crystal	case	functional	remark	result
the gas-phase dissociative ionization e⁻ + SbCl2(NCO) → SbCl2⁺ + NCO + 2 e⁻	-	PBE0-D3(BJ)//ωB97X-D3(BJ)	not checked against measurements	E_th (thermochemical, 0 K) 11.65 eV
a free-standing (001) film of 6 cation layers cut from polar orthorhombic (Pca21) HfO2	polar axis c, at -1.5% biaxial strain, with 1 × (OH⁻ added on the positive face and H⁺ added on the negative face) per 25 Å² cell	HSE06 on r²SCAN+rVV10 geometries	not checked against measurements; rough, as the bare film leaves this phase	H₂O uptake energy of the bare film, normalised to the number of charge pairs placed on its faces (negative if favourable) -0.162 eV
B1 MgO	B_Mg defect, with the pure elements as reservoirs	DFT-HSE06	not checked against measurements	E_form (E_F at midgap) 3.33 eV; most stable charge state with the Fermi level at midgap 1 e; formation energy in the +1 charge state with the Fermi level at the valence band maximum 0.06 eV; formation energy in the 0 charge state with the Fermi level at the valence band maximum 5.76 eV; formation energy in the -1 charge state with the Fermi level at the valence band maximum 12.01 eV
the aqueous cleavage of the Si-C bond of Si(CH2SiH3)F2-CH2SiH3 (a cluster model of SiC or SiCO) by HF	3 further explicit waters, etchant at 1 mol/L, associative path	ωB97M-V/SMD//B3LYP-D4	this method missed its lab check	Gibbs free energy barrier at 25 °C (largest rise from the reactants or any preceding minimum) 156.7 kJ/mol; log10 of the Eyring rate constant per bond (s⁻¹) at 25 °C and 1 M etchant -14.7; log10 of the dilute-limit bimolecular TST rate constant per bond in M⁻¹ s⁻¹ at 25 °C -14.7
a-In–Ga–Zn–O with cation ratio In:Ga:Zn = 4:2:3	In atom (bonded to 6 O at 2.10 to 2.39 Å), defect-free, quenched sample 1	DFT-r2SCAN	such values missed their lab check, which had only other elements; a learned potential made the glass	¹¹⁵In NQCC (C_Q) -224 MHz; quadrupolar asymmetry 0.54
bare Cu(111) surface	reaction Zr(NMe2)4 → C8H23N4Zr* + H* (by C-H scission; Zr(NMe2)4 = tetrakis(dimethylamido)zirconium) at a full inhibitor layer of acetic acid (bound by AcOH → C2H3O2* + ½ H2; 6.7 per nm²), 1.48 nm² cell, gas at 10 Pa	transition-state theory on optB88-vdW//r²SCAN+rVV10	not checked against measurements; an unconfirmed saddle; the inhibitors move aside, over an unknown barrier; with estimated vibrations	Arrhenius activation energy at 250 °C, relative to the adsorbed state 1.09 eV; log10(k/s⁻¹) from the adsorbed state at 250 °C 0.2; log10(k_−1/s⁻¹) for the reverse step at 250 °C 5.1; base-10 logarithm of the reactive sticking coefficient, 250 °C -12.4
Si (Fd-3m) doped with 1.85 at.% substitutional As (9.2×10²⁰ cm⁻³)	periodic array of neutral dopants, at the undoped r2SCAN lattice, no spin-orbit coupling	LAK on r²SCAN geometries	the same calculation in HSE06 missed its lab check; the Fermi level is uncertain	Fermi level relative to the valence band maximum 1.377 eV
gaseous MoCl2(OEt)	name: dichloro(ethoxo)molybdenum	ωB97X-D3(BJ)	-	Hirshfeld charge on Mo 0.60 e; Hirshfeld atomic charge of each Cl -0.25 e; Hirshfeld partial charge of the ethoxo group -0.11 e; unpaired spin population on molybdenum from Hirshfeld analysis 2.65; Hirshfeld spin density on each chlorine atom 0.11; Hirshfeld spin population on the ethoxy ligand 0.12
Ce:HfO₂, tetragonal P42/nmc, 6.25% cation-site substitution, dopants ordered into adjacent cation planes in turn perpendicular to the polar-phase c axis	stress-free, Hf30Ce2O64 cell	r²SCAN+rVV10	-	effective coordination number of Ce 7.7; average bond length of Ce 2.293 Å; effective coordination number of Hf 6.6; average bond length of Hf 2.141 Å; effective coordination number of O 3.3; average bond length of O 2.150 Å
gas-phase dipolar dissociation e⁻ + RuBr(CO)₄ → RuBr(CO)₃⁻ + CO⁺ + e⁻	-	B2GP-PLYP-D3(BJ)//ωB97X-D3(BJ)	not checked against measurements	E_th (thermochemical, 0 K) 12.00 eV
the reaction N2H4* + Cl* → NH2NH* + HCl* on N/Ti-terminated TiN(100)	-	rev-vdW-DF2	this method missed its lab check; freeing the products takes more than this barrier; only an estimate, as no saddle converged; a reactant or product has no intact minimum	energy barrier measured from the isolated adsorbed reactants 1.56 eV
OH-terminated amorphous SiO₂ (4.1 OH nm⁻²)	C atom (in C2H5S; bonded to 3 H and C) of the adsorbed product of the step OH* + EtSH → SEt* + H2O, coverage 0.69 per nm²	r²SCAN ΔSCF on r²SCAN+rVV10 geometries	not checked against measurements; one small patch, and a learned potential made the glass; the surface is metastable, as it has a lower form; the product may have lower forms	C 1s BE shift referenced to C with 3 H and one C as bonded neighbours in ethanethiol vapour -0.50 eV; initial-state part of the C 1s shift (relative to C bonded to 3 H and C in gaseous EtSH) 0.29 eV; final-state (screening) part of the C 1s shift (relative to C bonded to 3 H and C in gaseous EtSH) -0.79 eV
initially bare monoclinic ZrO2(-111), after replacing 1.5 O per nm² by 2 Cl each	1.33 nm² cell	r²SCAN+rVV10	-	ΔE_vac vs. the unmodified surface (referenced to the potential deep in the slab) 0.68 eV
[Hf(NO₃)(OH)₃(H₂O)₃](aq)	capped octahedral, singlet, ligand bound by 1 O; ligand, in any protonation state: nitrate	B3LYP-D4/C-PCM with no outer waters	-	internuclear distance between the most positively charged H and the O bonded to it 0.972 Å; zero point energy E_ZP 337.6 kJ/mol; coordination number of the Hf center 7
a bilayer of H-WSTe (S-W-Te from the bottom) on WSe2 midway between AbA BaB and AbA CbC stacking	sites lettered from the bottom, anions in capitals, strained to a common lattice	RPA@PBEsol on r²SCAN+rVV10 geometries	not checked against measurements; sensitive to the layer spacing, which this method didn't relax	total energy referenced to the AbA BaB-stacked structure 17.60 meV per unit cell
the gas-phase dissociative electron attachment e⁻ + AsOF2 → AsOF + F⁻	-	B2GP-PLYP-D3(BJ)//ωB97X-D3(BJ)	not checked against measurements	E_th (thermochemical, 0 K) -1.16 eV